Simulation summary

Calculations on a surface Hf atom (bonded to 6 O, and to N of the adsorbate; 1.1 Å below the adsorbate-free surface's top heavy atom) beside intact adsorbed aniline on bare monoclinic HfO2(-111) (coverage 0.76 per nm²) with r2SCAN ΔSCF on r2SCAN+rVV10 geometries (remark: its lab check passed, but had no case like this; its calibration, in a metal, may not carry over; less sure for a transition metal in a compound) yield a Hf 4f7/2 core-electron binding energy (CEBE) from the adsorbate-free substrate's vacuum level on a scale anchored to one measured line of 21.73 eV.